Computed values

According to rev-vdW-DF2, Mo(PF2)(PF3)3* → Mo(PF3)3* + PF2* on Mo(110) has a length of the breaking Mo-P bond in the transition state of 3.77 Å, an absolute value of the transition-state imaginary frequency, frozen slab of 22 cm-1, a net Bader charge on the adsorbate in the activated complex of -1.42 e and a change in forward activation energy on including zero-point energy of -0.03 eV.